Simulation summary

With r2SCAN+rVV10 with HSE06 band edges, we obtain for a CsBr(110) [Pm-3m]/SnSe(100) [Pnma] stack, lattice match 2 a hole barrier from CsBr into SnSe of -2.00 eV and an electron barrier from SnSe into CsBr of 2.58 eV. With r2SCAN+rVV10 with HSE06 band edges, we obtain for a BaSe(100) [Fm-3m]/HfZrO4(001) [P2_1] [ferroelectric hafnia (100)] stack a hole barrier from BaSe into HfZrO4 of 2.63 eV and an electron barrier from HfZrO4 into BaSe of -0.424 eV. Calculations on a CdCl2(0001) [R-3m]/TlInS2(0001) [P6_3/mmc] stack with r2SCAN+rVV10 with HSE06 band edges yield a hole barrier from CdCl2 into TlInS2 of -4.57 eV and an electron barrier from TlInS2 into CdCl2 of -0.497 eV. Calculations on a MgSe(100) [Fm-3m]/Pr2O3(0001) [P-3m1] stack with r2SCAN+rVV10 with HSE06 band edges (remark: 4f levels left out) yield a hole barrier from MgSe into Pr2O3 of 1.59 eV and an electron barrier from Pr2O3 into MgSe of -1.07 eV. With r2SCAN+rVV10 with HSE06 band edges, we obtain for an AlP(110) [F-43m]/La2Hf2O7(110) [Fd-3m] stack a hole barrier from AlP into La2Hf2O7 of 2.17 eV and an electron barrier from La2Hf2O7 into AlP of -1.47 eV. Calculations on a GaF3(11-20) [R-3c]/TeO3(11-20) [R-3c] stack with r2SCAN+rVV10 with HSE06 band edges yield a hole barrier from GaF3 into TeO3 of -1.84 eV and an electron barrier from TeO3 into GaF3 of 2.78 eV. Calculations on an Al2O3(0001) [R-3c]/WS2(0001) [P6_3/mmc] stack with r2SCAN+rVV10 with HSE06 band edges yield a hole barrier from Al2O3 into WS2 of -1.88 eV and an electron barrier from WS2 into Al2O3 of 4.81 eV. With r2SCAN+rVV10 with HSE06 band edges, we obtain for a Sr3V2O8(01-12) [R-3m]/CdF2(110) [Fm-3m] stack a hole barrier from Sr3V2O8 into CdF2 of 1.68 eV and an electron barrier from CdF2 into Sr3V2O8 of 1.69 eV. Calculations on a SrTiO3(100) [Pm-3m]/Ba3Nb2O8(01-12) [R-3m] stack with r2SCAN+rVV10 with HSE06 band edges yield a hole barrier from SrTiO3 into Ba3Nb2O8 of 0.674 eV and an electron barrier from Ba3Nb2O8 into SrTiO3 of -2.18 eV. Calculations on Fm-3m CaF2(111) on F-43m BeS(110) with r2SCAN+rVV10 with HSE06 band edges yield a hole barrier from CaF2 into BeS of -3.93 eV and an electron barrier from BeS into CaF2 of 1.49 eV. Calculations on a NaBr(100) [Fm-3m]/LaOBr(001) [P4/nmm] stack with r2SCAN+rVV10 with HSE06 band edges yield a hole barrier from NaBr into LaOBr of 0.390 eV and an electron barrier from LaOBr into NaBr of 0.703 eV. Calculations on a SrCl2(110) [Fm-3m]/ZrO2(110) [Pca2_1] stack with r2SCAN+rVV10 with HSE06 band edges yield a hole barrier from SrCl2 into ZrO2 of -0.566 eV and an electron barrier from ZrO2 into SrCl2 of 0.580 eV. With r2SCAN+rVV10 with HSE06 band edges, we obtain for a CaF2(111) [Fm-3m]/BaO2(001) [I4/mmm] stack, lattice match 2 a hole barrier from CaF2 into BaO2 of -4.37 eV and an electron barrier from BaO2 into CaF2 of 1.27 eV. With r2SCAN+rVV10 with HSE06 band edges, we obtain for R-3 CrCl3(0001) on C2/m NiPS3(001) a hole barrier from CrCl3 into NiPS3 of -1.49 eV and an electron barrier from NiPS3 into CrCl3 of -0.571 eV. With r2SCAN+rVV10 with HSE06 band edges, we obtain for R-3m KBiS2(10-14) on Imma Zn2SnO4(100) [spinel (110)] a hole barrier from KBiS2 into Zn2SnO4 of 2.06 eV and an electron barrier from Zn2SnO4 into KBiS2 of 0.941 eV. Calculations on Fm-3m LiBr(100) on P-421m AgYTe2(100) with r2SCAN+rVV10 with HSE06 band edges yield a hole barrier from LiBr into AgYTe2 of -1.08 eV and an electron barrier from AgYTe2 into LiBr of 3.61 eV. With r2SCAN+rVV10 with HSE06 band edges, we obtain for Fd-3m ZnAl2O4(110) on Fd-3m Si(110) a hole barrier from ZnAl2O4 into Si of -3.26 eV and an electron barrier from Si into ZnAl2O4 of 1.67 eV. Calculations on a GaN(11-20) [P6_3mc]/AlInN2(100) [Pmc2_1] [wurtzite (11-20)] stack, lattice match 3 with r2SCAN+rVV10 with HSE06 band edges yield a hole barrier from GaN into AlInN2 of 0.0370 eV and an electron barrier from AlInN2 into GaN of 0.721 eV. With r2SCAN+rVV10 with HSE06 band edges, we obtain for P63/mmc MoTe2(0001) on P-3m1 Pr2O3(0001) (remark: 4f levels left out) a hole barrier from MoTe2 into Pr2O3 of 1.63 eV and an electron barrier from Pr2O3 into MoTe2 of -2.35 eV. Calculations on a NaCl(100) [Fm-3m]/K2PdCl4(111) [P4/mmm] stack with r2SCAN+rVV10 with HSE06 band edges yield a hole barrier from NaCl into K2PdCl4 of -0.528 eV and an electron barrier from K2PdCl4 into NaCl of 3.11 eV. With r2SCAN+rVV10 with HSE06 band edges, we obtain for a ZnF2(100) [P4_2/mnm]/MgWO4(010) [P2/c] stack, lattice match 2 a hole barrier from ZnF2 into MgWO4 of -1.98 eV and an electron barrier from MgWO4 into ZnF2 of -0.638 eV. Calculations on a PbI2(0001) [P6_3mc] [4H polytype]/CaCd2Sb2(0001) [P-3m1] stack with r2SCAN+rVV10 with HSE06 band edges yield a hole barrier from PbI2 into CaCd2Sb2 of -2.84 eV and an electron barrier from CaCd2Sb2 into PbI2 of -1.22 eV. With r2SCAN+rVV10 with HSE06 band edges, we obtain for a SrO(100) [Fm-3m]/RbNdO2(0001) [R-3m] stack (remark: 4f levels left out) a hole barrier from SrO into RbNdO2 of -2.45 eV and an electron barrier from RbNdO2 into SrO of -2.47 eV. With r2SCAN+rVV10 with HSE06 band edges, we obtain for Fm-3m NaBr(110) on I4/mmm Bi2O2Se(103) a hole barrier from NaBr into Bi2O2Se of -1.27 eV and an electron barrier from Bi2O2Se into NaBr of 3.12 eV. Calculations on a KZnF3(100) [Pm-3m]/Li3TaO4(001) [C2/c] stack with r2SCAN+rVV10 with HSE06 band edges yield a hole barrier from KZnF3 into Li3TaO4 of -1.02 eV and an electron barrier from Li3TaO4 into KZnF3 of -0.803 eV. Calculations on a PbS(111) [Fm-3m]/RbYS2(0001) [R-3m] stack with r2SCAN+rVV10 with HSE06 band edges yield a hole barrier from PbS into RbYS2 of 1.45 eV and an electron barrier from RbYS2 into PbS of -1.33 eV. Calculations on Cmcm Gd3NbO7(010) on P42/nmc ZrO2(001) with r2SCAN+rVV10 with HSE06 band edges (remark: 4f levels left out) yield a hole barrier from Gd3NbO7 into ZrO2 of 2.35 eV and an electron barrier from ZrO2 into Gd3NbO7 of 0.913 eV. Calculations on a MgF2(101) [P4_2/mnm]/Ca2SnO4(010) [Pbam] stack with r2SCAN+rVV10 with HSE06 band edges yield a hole barrier from MgF2 into Ca2SnO4 of -3.39 eV and an electron barrier from Ca2SnO4 into MgF2 of 1.76 eV. With r2SCAN+rVV10 with HSE06 band edges, we obtain for R-3m B6P(10-11) on F-43m BN(110) a hole barrier from B6P into BN of 0.644 eV and an electron barrier from BN into B6P of -1.95 eV. Calculations on a NaBr(110) [Fm-3m]/SnSe(100) [Pnma] stack with r2SCAN+rVV10 with HSE06 band edges yield a hole barrier from NaBr into SnSe of -2.14 eV and an electron barrier from SnSe into NaBr of 2.21 eV. Calculations on Fm-3m Rb2O(111) on P21 Te2O5(10-1) with r2SCAN+rVV10 with HSE06 band edges yield a hole barrier from Rb2O into Te2O5 of 1.16 eV and an electron barrier from Te2O5 into Rb2O of 0.576 eV. Calculations on a MgSe(100) [Fm-3m]/Ga2AsP(001) [P-4m2] [zincblende (100)] stack with r2SCAN+rVV10 with HSE06 band edges yield a hole barrier from MgSe into Ga2AsP of -1.16 eV and an electron barrier from Ga2AsP into MgSe of -0.379 eV.